DFT (r2SCAN) predicts that cubic iron aluminum hydride Fe3AlH [Pm-3m] has a modulus of elasticity in shear of 65 GPa and an E of 171 GPa. HSEsol predicts that orthorhombic Ba2H2O [Ibam] has a static dielectric constant κ of 9.0. hybrid DFT (HSE06) predicts that La2SnO5 [Pnma] has a calculated energy gap of 4.43 eV. r2SCAN+rVV10 predicts that orthorhombic yttrium mercury telluride Y3HgTe2 (0 1 0) [Immm] has an E_vac − EF of 3.56 eV. DFT (r2SCAN) predicts that trigonal Hf2(CN2)N2 [P-3m1] has an E_f of -1.29 eV atom⁻¹. isotropic Eliashberg theory in r2SCAN predicts that cubic magnesium titanium nitride MgTi3N4 [Pm-3m] has a r2SCAN-based critical temperature within the isotropic Migdal–Eliashberg formalism of 3.0 K. r2SCAN+rVV10 predicts that monoclinic barium tin antimonide BaSnSb2 [P2_1/m] has a modulus of elasticity in shear of 22 GPa and an E of 56 GPa. hybrid DFT (HSE06) gives orthorhombic Y2CrSbO7 [Imma] (temperature: 300) a fractional four-phonon scattering rate Γ4/Γ_tot of heat-carrying phonons at room temperature from the HSE06 Boltzmann transport equation (BTE) of 17.8 % and a phonon mean free path at 50% cumulative lattice thermal conductivity at room temperature (BTE, HSE06) of 23.9 nm.